Task: estimate the r²SCAN result for YTiGe4 in Amm2.
Answer: absorption cross section per unit volume of a small sphere in water from 400 to 700 nm 12 μm²/μm³ and absorption cross section per unit volume of a small sphere in water from 700 to 1350 nm 4.5 μm²/μm³

Task: estimate the r2SCAN+rVV10 result for C14H18Cl2N2PdS2 in P21/c, #14.
Answer: S quadrupolar coupling magnitude 39.6 MHz, highest-frequency S NQR line 21.6 MHz, EFG Vzz (Cl) 16.1 ×10²¹ V/m², quadrupole asymmetry parameter for chlorine 0.18, Cl quadrupolar coupling magnitude 31.8 MHz and highest-frequency Cl NQR line 16.0 MHz

Task: estimate the r²SCAN result for the 193Ir Mössbauer effect in YIr2In7 in I4/mmm, #139.
Answer: Ir isomer shift δ (vs. Ir metal) -0.19 mm/s

Task: estimate the r2SCAN+rVV10 result for C13H14BrN3O2 in P-1, #2.
Answer: rigidity modulus 5.7 GPa, Young's modulus 15.1 GPa, Poisson ratio 0.33, ρ 1.67 g/cm3, bulk modulus (K) 14.2 GPa and elastic anisotropy (universal index) 4.2

Task: estimate the r2SCAN+rVV10 result for BaCu2SiSe3S in P1, #1.
Answer: closest Si–S contact distance 2.13 Å, closest Cu–S contact distance 2.25 Å, closest Si–Se contact distance 2.29 Å, closest Cu–Se contact distance 2.33 Å and closest Ba–S contact distance 3.26 Å

Q: What does r2SCAN shifted to the HSE06 gap give for AgMnSnS4 in Imma, #74?
A: The refractive index in the long-wavelength limit is 3.33, the ε∞ is 11.1, the real part of the complex refractive index at 589 nm is 2.78, the birefringence in the long-wavelength limit is 0.192, the double refraction for 589 nm light is 0.607 and the threshold energy for direct absorption of 1 per micrometer is 0.86 eV.

Q: What does r²SCAN give for Y2GaSn in P21/m, #11?
A: The reflectivity at 450 nm is 42 %, the reflectivity at 550 nm is 44 %, the reflectivity at 633 nm is 41 % and the reflectivity at 650 nm is 41 %.

Q: What does r2SCAN+rVV10 give for K2Ce2PuS6 in C2/m, #12?
A: The occupation n_5f per Pu atom is 5.2, the occupied Pu 5f band center relative to the Fermi level is -0.77 eV, the occupation n_3p per S atom is 4.7 and the occupied S 3p band center relative to the Fermi level is -2.52 eV.

Task: estimate the r2SCAN+rVV10 result for CsCdAlSb2 in Cmme, #67.
Answer: EFG Vzz (Al) -0.79 ×10²¹ V/m², quadrupole asymmetry parameter for aluminum 0.40, Al quadrupolar coupling magnitude 2.79 MHz, highest-frequency Al NQR line 0.813 MHz, EFG Vzz (Sb) 11.3 ×10²¹ V/m² and quadrupole asymmetry parameter for antimony 0.09

Q: What does r²SCAN give for VMnRuAl in F-43m?
A: The density of states at the Fermi level is 0.54 per eV per atom.

Q: What does r2SCAN+rVV10 give for TlSb3S5 in P21/c, #14?
A: The hole effective mass mh* at 15° to the [101] axis is 1.2 m0, the hole eff. mass (b direction) is 1.8 m0 and the hole effective mass mh* at 2° to the [10−1] axis is 2.3 m0.

Task: estimate the r²SCAN result for La4Co2Ag in Cmcm, #63.
Answer: unscreened Drude plasma frequency ħω_p 2.18 eV, lowest of the three principal unscreened plasma energies 1.59 eV, energy of the lowest plasmon mode 11.29 eV, plasmonic figure of merit −ε′/ε″ at 633 nm 0.29, total solar absorptance of an opaque surface 38 % and VLT (10 nm film) 25 %